{"formula": "a-SiO₂ (4.1 OH/nm²)", "case": "C atom (in C4H8O; bonded to H, O and C, and to O of the surface) of reacted butanal (inserted into a surface Si-O bond), at a coverage of 0.69/nm²", "xc": "PBEsol ΔSCF on r2SCAN+rVV10 geometries", "remark": "its lab check passed, but had no case like this; one small patch, and a learned potential made the glass; the surface is metastable, as it has a lower form; other products may be lower", "core-level C 1s binding energy (from the vacuum level of the adsorbate-free surface, calibrated to one measured line) [eV]": 293.91}